Simulation summary

Calculations on Mg diffusing by the vacancy mechanism in titanium monosilicide [Pnma, no. 62] (on Si's site, paired with a vacancy of Si, axes b < c < a) with r2SCAN yield a Bader charge of Mg (in the lowest state) of 1.24 e, a magnetic moment of Mg (in the lowest state) of 0 μB, a relaxation volume (in the lowest state) of 4.2 Å³, a shortest Mg-Si distance (in the lowest state) of 2.50 Å and a shortest Mg-Ti distance (in the lowest state) of 2.66 Å.